DFT results

one-shot HSE06 on r2SCAN+rVV10 orbitals and geometries predicts that a vacuum-separated Hf0.5Zr0.5O2 (011) slab containing 8 cation planes and constructed from the non-centrosymmetric orthorhombic structure (space group Pca2_1) (polar axis along c, alternating Hf and Zr planes, 4 H2O adsorbed on each surface and 1 H⁺ transferred from the positive to the negative surface per 37 Å² cell) (remark: not checked against measurements; some molecules are loosely bound and turn easily; sensitive to the arrangement of H; the k-mesh can miss a band edge) has an EA (bulk band edge, positive polar face) of 2.06 eV and an electron affinity of the P− face measured from the bulk E_C of 0.80 eV.
one-shot HSE06 on r2SCAN+rVV10 orbitals and geometries predicts that a vacuum-separated ZrO2 (111) slab containing 4 cation planes and constructed from the non-centrosymmetric orthorhombic structure (space group Pca2_1) (polar axis ∥ c, adsorbate-free) (remark: not checked against measurements; the k-mesh can miss a band edge) has an EA (bulk band edge, positive polar face) of 2.03 eV and an electron affinity of the P− face measured from the bulk E_C of 3.10 eV.
r2SCAN+rVV10 gives a free-standing HfO2 slab (parent phase: monoclinic P21/c, orientation: (-101), cation layers: 8) (clean surface) (remark: not checked against measurements; the k-mesh can miss a band edge) an electron affinity measured from the bulk E_C to the mean of the two surface vacuum levels of 2.49 eV.
HSE06 on r2SCAN+rVV10 geometries predicts that a free-standing TiO2(110) thin film (rutile, P42/mnm, 4 cation layers) (-2% in-plane biaxial strain, unpassivated) (remark: not checked against measurements; the k-mesh can miss a band edge) has an electron affinity measured from the bulk E_C to the mean of the two surface vacuum levels of 5.03 eV.
r2SCAN+rVV10 predicts that an unsupported (110) nanosheet of 6 cation layers taken from cubic rock-salt AlN (Fm-3m) (clean surface) (remark: not checked against measurements; the k-mesh can miss a band edge) has an electron affinity measured from the bulk E_C to the mean of the two surface vacuum levels of 0.04 eV.
HSE06 on r2SCAN+rVV10 geometries gives an unsupported w-GaN(0001) film (P6_3mc, 2 cation layers) (OH⁻/H⁺ adsorbed on the positive/negative polar surface, 3 of each per 2×2 supercell of area 35 Å²) (remark: not checked against measurements; sensitive to the arrangement of H; the k-mesh can miss a band edge) an EA (bulk band edge, positive polar face) of 4.19 eV and an electron affinity of the P− face measured from the bulk E_C of 1.76 eV.
r2SCAN+rVV10 predicts that an unsupported (01-12) slab of corundum-type α-Al2O3 (space group R-3c) containing 8 cation layers (indexed with a = 4.8 Å, b = 4.8 Å, c = 13.0 Å, clean slab biaxially strained by -2%) (remark: not checked against measurements; the k-mesh can miss a band edge) has an electron affinity measured from the bulk E_C to the mean of the two surface vacuum levels of -0.18 eV.